{"compound": "TiV2MoSi2 (titanium vanadium molybdenum silicide)", "space_group": "Pm", "method": "PET-OMAD-S (machine-learned potential)", "bulk modulus B_0 [GPa]": 172}
{"compound": "Li3YAs2 (lithium yttrium arsenide)", "space_group": "P-3m1", "method": "PET-MAD-S 1.6 (machine-learned potential)", "bulk modulus B_0 [GPa]": 56}
{"compound": "Ba2Mg3AlGe4 (barium magnesium aluminum germanide)", "space_group": "P-4m2", "method": "HSE06", "bulk modulus B_0 [GPa]": 49}
{"compound": "Zr2InAl intermetallic", "space_group": "Pmmm", "method": "PET-OMat-S (machine-learned potential)", "bulk modulus B_0 [GPa]": 95}